Computed values

We ran r2SCAN on orthorhombic Mg₂Ag₅Ga₄ (space group Immm) and found that its orbital-resolved DOS at E_F for Ag 4d (eV⁻¹ per Ag atom) is 0.048, its orbital-resolved DOS at E_F for Ga 4s (eV⁻¹ per Ga atom) is 0.10 and its orbital-resolved DOS at E_F for Ga 4p (eV⁻¹ per Ga atom) is 0.34.
We ran HSE06 on tetragonal Rb₂AgBrCl₆ (space group I4/mmm) and found that its computed smallest direct band-gap energy E_g,dir is 0.77 eV and its computed energy gap including spin-orbit interaction is 0.63 eV.
When orthorhombic cobalt sesquisulfide (Co₂S₃) (space group Pbcn) is calculated with r2SCAN, the volume per atom is 13.5 Å3/atom.
When orthorhombic Y₂Ir₃Al₉ (space group Cmcm) is calculated with r2SCAN, the intensity reflection coefficient at 450 nm is 48 %, the intensity reflection coefficient at 550 nm is 48 %, the intensity reflection coefficient at 633 nm is 44 % and the intensity reflection coefficient at 650 nm is 44 %.
We ran r2SCAN+U shifted to the HSE06 gap on Zn2V3O8 (space group R-3m) and found that its n_o(589 nm) is 2.66 and its refractive index n_c at 589 nm is 2.18.
We ran r2SCAN on orthorhombic ZrZnIn (space group Cmmm) and found that its volume per atom is 19.6 Å3/atom.
We ran r2SCAN+rVV10 on Sr4CaS5 (space group I4/mmm) and found that its DOS effective mass m_d* of the conduction band is 0.95 m_0, its conduction-band effective DOS at 300 K is 2.3e+19 cm⁻³, its CB1–CB2 separation is 0.09 eV, its m_h is 0.96 m_0, its valence-band density-of-states effective mass is 2.0 m_0 and its effective DOS N_v (T = 300 K) is 7.1e+19 cm⁻³.
We ran r2SCAN on cubic Ba₄MgSn₃O₁₂ (space group Im3̄m) and found that its Re(ε) at 633 nm is 2.1 and its imaginary part of the dielectric function at 633 nm is 0.30.